Calculated properties

[LAK on r2SCAN geometries] amorphous InGaZnO4 of low density (5.53 g/cm³), O atom (neighbours Ga at 1.82 Å (which has 4 O), Zn at 1.94 Å (4 O), Zn at 1.96 Å (4 O); 2.59 Å from the defect) at interstitial H (charge 0; as H on metal; nearest metals Zn at 1.7 Å, Zn at 1.8 Å, Ga at 2.6 Å, Ga at 3.3 Å and Zn at 3.3 Å) (remark: a learned potential made the glass; this form is never the stable one in HSE06): atomic s spin population ρs in the PAW sphere = 0.003 electrons, spin-up minus spin-down p occupancy of the atom's PAW sphere = 0.057 electrons